Simulation summary

ordered Cd0.4Hg0.2Mg0.4S0.8Se0.2 in #44; DFT-PBEsol (remark: doubtful: the cell and its end members may not have kept one structure); energy of mixing from Cd3Mg2S4Se and Hg3Mg2S4Se in the Imm2 structure: 3.237 meV/atom